Calculated properties

## F-43m DyNiSb(110) on an I-42d CuInS2(110) substrate
r2SCAN+rVV10 results
W_sep: 1.44 J m-2
shortest nearest-neighbour distance across the interface: 2.29 angstrom
dipole-induced potential shift at the interface: -1.19 eV